Computed values

According to PBEsol ΔSCF on r2SCAN+rVV10 geometries, a surface Hf atom (bonded to 7 O; 1.6 Å below the adsorbate-free surface's top heavy atom) beside reacted HF (split into F (on Hf) and H (on O)) on hydroxylated monoclinic HfO2(-111), with 2.3 terminal OH and 2.3 bridging OH per nm² (coverage 0.76 per nm²) (remark: its lab check passed, but had no case like this; other products may be lower; less sure for a transition metal in a compound) has a core-level Hf 4f7/2 binding-energy shift (relative to the substrate's own line) of 0.29 eV.
At the PBEsol ΔSCF on r2SCAN+rVV10 geometries level, a Hf atom (in Cl2HHfS; bonded to 2 Cl and S, and to 2 O of the surface) of the adsorbed product of the step O-HfCl3* + H2S → O-HfCl2(SH)* + HCl (earlier: HfCl4 binds at O-H and loses Cl as HCl) on silanol-terminated SiO2 (α-cristobalite, (101) face) with 4.9 single ≡Si–OH sites per nm² (coverage 0.61 per nm²) (remark: not checked against measurements; the product may have lower forms; less sure for a transition metal in a compound) shows a core-level Hf 4f7/2 binding-energy shift (relative to Hf bonded to 4 Cl in gaseous HfCl4) of -1.30 eV.